Simulation summary

| Formula | Functional | Remark | Energy change of the surface reaction, each species adsorbed on its own [eV] |
|---|---|---|---|
| *MoOCl4 + *SiCl3 → *MoOCl3 + *SiCl4 on Si-terminated Mo3Si(110) | rev-vdW-DF2 | this method puts whole depositions too far uphill | 0.76 |
| H2* dissociation into 2 H* on the Si-terminated IrSi(011) surface (lattice parameters b < a < c) | rev-vdW-DF2 | not checked against measurements | -0.66 |